clean Si(001)-(2×1) surface, reaction NH3(g) → NH2* + H* (dissociative adsorption) at facing atoms of two dimer rows (bare Si and bare Si), 2.36 nm² cell; r²SCAN+rVV10 (remark: the path was followed in a higher electronic state); length of the newly formed N–Si bond in the product 1.72 angstrom; length of the newly formed H–Si bond in the product 1.49 angstrom